{"formula": "B1 MgO", "case": "substitutional Na impurity at the Mg site paired with a missing Mg atom (Na_Mg–v_Mg), charge -1, spin 1, about C2v symmetry, nucleus: Na with 6 O at 2.21 to 2.25 Å, part of the defect, 2.25 Å from the atom with the most spin", "xc": "r²SCAN on HSE06 geometries", "²³Na NQCC [MHz]": -1.59, "spin-up minus spin-down electron count in the atom's Voronoi cell [electrons]": -0.003}
{"formula": "α-quartz SiO2", "sg": "P3221", "case": "Ga on Si's site next to interstitial Na, charge +1, spin 1/2, about C1 symmetry, nucleus: Na with 6 O at 2.18 to 2.58 Å, part of the defect, 3.47 Å from the atom with the most spin", "xc": "PBEsol on HSE06 geometries", "remark": "HSE06, which gave the structure, may spread the hole too far", "²³Na NQCC [MHz]": -5.15, "spin-up minus spin-down electron count in the atom's Voronoi cell [electrons]": 0.000}
{"formula": "diamond cubic Si", "sg": "Fd3̄m, No. 227", "case": "substitutional Au impurity paired with a Na interstitial defect (Au_Si–Naᵢ), charge +1, spin 1/2, about Cs symmetry, nucleus: Na with 9 Si at 2.52 to 2.84 Å and 1 Au at 2.68 Å, part of the defect, 4.47 Å from the atom with the most spin", "xc": "r²SCAN on HSE06 geometries", "remark": "the ground state is unsure", "²³Na NQCC [MHz]": -0.42, "spin-up minus spin-down electron count in the atom's Voronoi cell [electrons]": 0.006}
{"formula": "C", "sg": "Fd-3m", "case": "Na on C's site, charge -1, spin 1, about C2v symmetry, nucleus: Na with 12 C at 1.87 to 2.57 Å, part of the defect, 1.87 Å from the atom with the most spin", "xc": "PBEsol on HSE06 geometries", "remark": "not a gapped ground state in this method", "²³Na NQCC [MHz]": -0.67, "spin-up minus spin-down electron count in the atom's Voronoi cell [electrons]": 0.107}